DFT results

crystal, system, method, remark, result
gaseous W(PH3), name: (phosphine)tungsten, ωB97M-V//ωB97X-D3(BJ), a ground state's spin is unsure, W 6s contribution to the orbital from which the electron is removed in vertical ionisation 84 %; W 5d contribution to the orbital from which the electron is removed in vertical ionisation 6 %; contribution from outside the free atoms' occupied shells to the orbital emptied by vertical ionisation 5 %; hole-orbital RMS radius (vertical ionisation) 2.1 Å
gaseous WO2, name: tungsten dioxide, ωB97M-V//ωB97X-D3(BJ), spin-contaminated, W 6s contribution to the orbital from which the electron is removed in vertical ionisation 48 %; W 5d contribution to the orbital from which the electron is removed in vertical ionisation 41 %; O 2p contribution to the orbital from which the electron is removed in vertical ionisation 5 %; contribution from outside the free atoms' occupied shells to the orbital emptied by vertical ionisation 6 %; hole-orbital RMS radius (vertical ionisation) 1.5 Å
gaseous W(NtBu), name: (tert-butylimido)tungsten, ωB97M-V//ωB97X-D3(BJ), -, W 6s contribution to the orbital from which the electron is removed in vertical ionisation 84 %; W 5d contribution to the orbital from which the electron is removed in vertical ionisation 11 %; contribution from outside the free atoms' occupied shells to the orbital emptied by vertical ionisation 4 %; hole-orbital RMS radius (vertical ionisation) 1.9 Å
gaseous W(C6H6), name: (benzene)tungsten, ωB97M-V//ωB97X-D3(BJ), a ground state's spin is unsure, W 6s contribution to the orbital from which the electron is removed in vertical ionisation 83 %; contribution from outside the free atoms' occupied shells to the orbital emptied by vertical ionisation 11 %; hole-orbital RMS radius (vertical ionisation) 2.0 Å